Task: estimate the optB88-vdW//rev-vdW-DF2 result for fcc niobium dihydride (remark: not checked against measurements).
Answer: harmonic-phonon reaction free energy for formation from solid Nb and H$_2$ gas (200 °C, 1 bar) 0.008 eV per atom, harmonic-phonon reaction free energy for formation from solid Nb and H$_2$ gas (300 °C, 1 bar) 0.057 eV per atom and harmonic-phonon reaction free energy for formation from solid Nb and H$_2$ gas (400 °C, 1 bar) 0.106 eV per atom

Q: What does optB88-vdW//rev-vdW-DF2 give for the reaction Rh(acac)3* → Rh(CH3C(O)CHC(CH2)O)(acac)2* + H* on Rh(111) precovered with 5.1 O per nm² (1.57 nm² cell, acac: acetylacetonate) (remark: the same calculation in rev-vdW-DF2 missed its lab check on clean surfaces' barriers)?
A: The activation energy from the adsorbed reactant is 0.48 eV and the ΔΔE_TS (covered − clean, each vs. gas phase) is 0.75 eV.

Q: What does DFT-PBEsol give for silicon-alloyed rutile TiO$_2$ containing 1 Si in place of Ti per 8 formula units (coherent (110) epilayer on SnO$_2$ substrate, SG P1) (remark: not checked against measurements; for one orientation of the dopants)?
A: The strain energy relative to the unstrained cell is 322.3 meV per formula unit, the in-plane stress (σ$_{xx}$ + σ$_{yy}$)/2 (tensile positive) is 11.4 GPa, the in-plane lattice-mismatch strain via basal parameter a (negative if compressive) is 4.80 % and the c-parameter misfit strain imposed on the film plane (+ tensile, − compressive) is 10.23 %.

Task: estimate the ωB97M-V//ωB97X-D3(BJ) result for the gas-phase dissociation AlH2(SiMe3)⁻ → AlH(SiMe3) + H⁻ (remark: not checked against measurements).
Answer: E$_{diss}$ at 0 K 3.31 eV

Q: What does r2SCAN+rVV10 give for a single Ru adatom on one pseudomorphic layer of Rh grown on Cu(111) (remark: not checked against measurements; functionals disagree on its spin; the slab's magnetism may be an artefact; the added element's arrangement is assumed)?
A: The minimum activation energy for surface diffusion by hopping is 0.064 eV.

Task: estimate the harmonic transition-state theory on rev-vdW-DF2 result for the elementary step Ti(cyclo[CCHCHCHCHCH])* → Ti* + cyclo[CCHCHCHCHCH]* over TiN(100) with mixed N/Ti termination (remark: this method missed its lab check on barriers; no saddle was found on the path).
Answer: log10 k$_f$(200 °C) in s⁻¹ -5.4, log10 k$_f$(300 °C) in s⁻¹ -2.0 and log10 k$_f$(400 °C) in s⁻¹ 0.4

Q: What does DFT-PBEsol give for diffusion of the Co vacancy along the coincidence interface of B20 CoSi(001) with bcc Ta(110) (6:15 interface supercell, azimuthal rotation 1°, misfit strain of 2.7% and -3.2% taken up by Ta) (remark: the same calculation in r2SCAN missed its lab check; an idealized interface; not relaxed in its magnetic state; the saddle's electronic state is unsure; the interface was relaxed in a higher electronic state)?
A: The lowest activation energy for migration along the boundary minus that in the bulk is -0.15 eV and the migration barrier in the easiest direction minus the bulk's, plus the segregation energy is -0.94 eV.

Task: estimate the HSE06 on r2SCAN+rVV10 geometries result for substitutionally doped 2H-MoS$_2$ (P63/mmc, As on S, site fraction 6.25%, N_As = 2.3×10²¹ cm⁻³) (bulk layered host at its undoped r2SCAN+rVV10 lattice constants, regularly spaced neutral dopants, without spin-orbit effects) (remark: this method missed its lab check).
Answer: optical effective mass m*$_{opt}$ (undoped host, rigid bands, same hole concentration) 0.880 m0 and unscreened Drude plasma frequency of the pure host with equivalent rigid-band hole doping 1.90 eV